First-principles data

At the rev-vdW-DF2 level, CH2CHCH on O-precovered Mo(110) (9.1 O/nm²) (surface cell area 1.75 nm²) (remark: this method missed its lab check on clean surfaces; the clean surface's cell may differ in width) shows a change in adsorption energy relative to the clean surface (positive = weaker binding) of 1.07 eV. According to r2SCAN, a free-standing 1.13 nm thick (110) film of MoSi2 (space group I4/mmm) (5 atomic layers, with 5.6 F atoms/nm² adsorbed in an ordered layer on the top face) has a z(F) − z(highest film atom) of 1.66 Å and a shortest F–Si adsorbate–substrate distance of 1.66 Å. At the DD-r2SCAN level, an interstitial hydrogen atom (H_{i}) in zinc-blende SiGe (ordered-alloy cell, N↑ − N↓ equivalent to 1 μB with defect charge 0 and 0 μB with defect charge -1) (remark: one charge is never the lowest (negative U); such values missed their lab check) shows a ΔE_rel at q = 0, initial geometry q = -1 of 0.10 eV, a Huang–Rhys factor S for relaxation in charge state 0 from the geometry of charge state -1 of 5.6, an effective phonon energy at charge 0, 0/-1 configuration coordinate of 17 meV, a ΔE_rel at q = -1, initial geometry q = 0 of 0.12 eV, a Huang–Rhys factor S for relaxation in charge state -1 from the geometry of charge state 0 of 6.4 and an effective phonon energy at charge -1, 0/-1 configuration coordinate of 19 meV. At the RPBE on r2SCAN+rVV10 geometries level, a short-circuited TaN(111)/Zn0.67Mg0.33O(0001)/TaN(111) capacitor with a wurtzite film and N-terminated electrodes (8 cation layers, ordered alloy whose minority cations form zigzag chains, rocksalt TaN pseudomorphic to the film, single ferroelectric domain, abrupt junctions) (remark: the same calculation in HSE06 missed its lab check; an electrode reconstructed; sensitive to the k-mesh; carriers spilled into the film in r2SCAN+rVV10, so barriers and fields reflect a pinned band edge, not the interface) shows a conduction-band offset from the electrode Fermi level (P away from the interface) of -0.62 eV, a conduction-band offset from the electrode Fermi level (P toward the interface) of -0.09 eV, a hole barrier Φh at the interface with negative bound polarization charge of 2.45 eV and a hole barrier height for polarization directed toward the interface of 1.92 eV. According to RPBE-D3//r2SCAN+rVV10, AlCl3 adsorbed on amorphous Si2N2O with 1.7 NH2, 3.4 OH and 3.4 NH per nm² (coverage 0.85 per nm², intact) (remark: not checked against measurements; one small patch, and a learned potential made the glass; counts from the monomer, though the vapour can be largely dimers; the surface is metastable, as it has a lower form; a bond of the surface opens) has an adsorption energy, defined as E(adsorbate/surface) − E(surface) − E(free adsorbate) of -2.08 eV. According to ωB97M-V//ωB97X-D3(BJ), Rh(O)H⁺ → O⁺ + RhH in the gas phase (remark: not checked against measurements) has a dissociation energy D_0 of 8.18 eV. At the PBE0-D3(BJ)//ωB97X-D3(BJ) level, the gas-phase EI fragmentation pathway CHClI2 + e⁻ → CHClI + I⁺ + 2e⁻ shows a 0 K thermochemical limit for the reaction of 12.19 eV. At the r2SCAN level, the nitrogen–carbon complex (NO–CO) in monoclinic HfO2 (space group P2_1/c, No. 14) (charge +1, on the O site with 3 Hf at 2.04 to 2.14 Å, atom: Hf with 5 O at 2.10 to 2.16 Å, 1 N at 2.12 Å and 1 C at 2.31 Å, 2.1 Å from the defect) shows a QTAIM atomic charge of Hf in the ground state of 2.47 e and a shift in the QTAIM atomic charge of Hf from its value in the defect-free crystal of -0.18 e. According to PBE0-D3(BJ)//ωB97X-D3(BJ), the gas-phase protolysis ScCp3 + HCl → ScCp2Cl + CpH (remark: the same calculation in ωB97M-V missed its lab check on transition metals' reaction enthalpies) has a ΔH_rxn at 298 K of -98.3 kJ/mol. At the r2SCAN+rVV10 level, a 3-atom W cluster on the hydroxylated α-Al2O3(0001) surface (bridging OH density 15.3 nm⁻²) (lowest-energy structure found, unreacted with the surface) (remark: this method missed its lab check; may include a change of the surface itself; rests on an intact structure that is metastable against reacting with the surface; the flat form isn't level) shows a single-atom removal energy, referenced to an isolated adatom on the surface of 4.24 eV. According to PBEsol (partly with r2SCAN force constants) + T-matrix and Boltzmann transport, substitutional cobalt (CoSi) in diamond cubic Si (+1 charge state, 1 × 10²⁰ defects per cm³, excluding phonon scattering by free carriers) (remark: the same calculation in r2SCAN missed its lab check on dopants that give free carriers; from a small supercell, whose images affect the defect strongly; sensitive to a small gap between the defect's levels) has a phonon thermal conductivity kph at 300 K for a Casimir length of 20 nm of 11.3 W/(m K), a phonon thermal conductivity kph at 300 K for a Casimir length of 100 nm of 21.1 W/(m K) and a phonon thermal conductivity kph at 300 K for a Casimir length of 1000 nm of 35.9 W/(m K). According to r2SCAN+rVV10, Mo(CO)6 adsorbed on a full inhibitor layer of butyl(dimethylamino)dimethylsilane (bound by SiMe2(nBu)(NMe2) + H* → SiC6H15* + C2H7N; 2.1 per nm²) on a-SiO2 slab with 4.1 surface OH per nm² (1.45 nm² supercell) (remark: one patch of a glass that a learned potential made; the slab has a lower form) has a shortest distance from the molecule's C to an inhibitor's H of 2.61 Å, a precursor Mo height relative to the top of the undisturbed layer (highest heavy atom) of 0.2 Å and a net Bader charge of the adsorbed molecule of -0.02 e.